Compound & System & Method & Remark & Initial-state chemical shift of the indium 3d binding energy for one atom 3.1 Å from the centre of the defect, referenced to the perfect lattice [eV] & Initial-state chemical shift of the indium 3d binding energy for one atom 3.2 Å from the centre of the defect, referenced to the perfect lattice [eV] & Initial-state chemical shift of the indium 3d binding energy for one atom 3.4 Å from the centre of the defect, referenced to the perfect lattice [eV] & In 3d binding energy shift from the defect-free crystal in the initial-state approximation, for one atom 3.9 Å from the defect centre (lower value of 2 site types at this distance) [eV] & In 3d BE shift vs. defect-free bulk in the initial-state approximation (single atom 3.9 Å from the defect centre, higher-valued of 2 environments at this distance) [eV] \\
\hline
cubic In$_{2}$O$_{3}$ & Mo$_\text{In}$-O$_\text{i}$ associate, charge state +3, at the In site coordinated by 6 O at 2.13–2.23 Å & r2SCAN & such values missed their lab check, which had only other elements & 1.21 & 0.93 & 1.10 & 1.10 & 1.30 \\